First-principles data

an extra Sn atom in amorphous Zr2Al2O7 (charge 0, mean over cells' lowest sites) was studied in r2SCAN (remark: this method missed its lab check; a learned potential made the glass; charge or spin leaves the guest in some cells), where its dNN of Sn equals 2.02 angstrom.
Within r2SCAN, Sn_In at the P core of the 90° Shockley partial dislocation in InP (indium phosphide) (#216) (Burgers vector 1/6⟨112⟩, line along ⟨110⟩, glide plane (111), core structure: glide set, with the double-period reconstruction, one defect per 16.7 Å of line) is found to have a Sn nearest-neighbour distance at the dislocation core (q = +1) of 2.50 angstrom, a Löwdin atomic charge of Sn at the dislocation core (defect charge state +1) of 0.60 e, a distance of the lowest-energy site from the dislocation core centre, charge state +1 of 6.5 angstrom and an excess Voronoi volume, in the undecorated dislocation core, of the lowest-energy site for defect charge +1 of -3.4 %.